compound & space group & case & theory & remark & result & experimental value \\
\hline
TiRh$_{2}$CuAl$_{8}$ & Cmmm & - & PET-OMAD-S (machine-learned potential) & - & wavenumber of the lowest-lying optical phonon at the Brillouin zone centre (negative if imaginary) -35.09 cm^-1 & - \\
HfZrSiPd & Pm & - & rev-vdW-DF2 & - & formation energy per atom -0.71 eV atom⁻¹ & - \\
ZrSn$_{3}$S$_{8}$ & - & atomically thin sheet, +1.2% in-plane biaxial strain & r2SCAN meta-GGA & - & CBM depth below vacuum 5.89 eV & - \\
PdNi & R$\bar{3}$m & (0001) plane strained biaxially by -2% & DFT (PBEsol) & - & lattice strain perpendicular to the (0001) planes 1.529 % & - \\
MnNi2O4 & Fd-3m & - & DFT (PBE) & not the ground state; doubtful & DOS within ~0.4 eV of E$_{F}$ 0.617 states/eV per atom; spin polarization near E$_{F}$ 47.24 % & - \\
NiO (nickelous oxide) & R$\bar{3}$m & - & DFT-LDA & - & maximum site-projected spin moment 1.189 μ_B & ordered moment 2 μB (rhombohedral, for Ni, neutron diffraction) \\
beta-HgS & F-43m & - & PET-OMat-S (machine-learned potential) & - & longitudinal wave speed c$_{L}$ in a polycrystal 3.127 km s⁻¹; polycrystalline transverse sound velocity 1.554 km s⁻¹; θ$_{D}$^el 173.1 K & HgS (cinnabar, P3121): longitudinal speed of sound 2.4 km/s, transverse speed of sound 1.27 km/s; HgS (phase not stated): Debye temperature 152 K (calorimetric, extrapolated to 0 K) \\
Li$_{5}$Sb & R32 & (0001) plane strained biaxially by +1.6% & WC & - & DOS within ~0.2 eV of E$_{F}$ 0.404 states/eV per atom & - \\
Mg2SnGeN4 & Pc & +2% uniaxial strain along [001], other dimensions held & HSE06@PBE & - & theoretical E$_{g}$ 2.88 eV & - \\
Mn2Fe3Ni7 & Fmmm & - & DFT (PBEsol) & - & mean atomic volume 10.9 Å^3/atom & - \\
SnGeSb$_{4}$Te$_{8}$ & C2/m & (100) plane strained biaxially by -2.4% & MACE-MPA-0 (machine-learned potential) & - & energy relative to the unstrained structure 4.641 meV/atom; average in-plane normal stress (+ tensile, − compressive) -0.994 GPa & - \\
TaSn$_{2}$S$_{3}$Se$_{3}$ & P3m1 & at a pressure of 1 GPa & DFT-LDA & - & mean atomic volume 21.2 Å^3/atom & - \\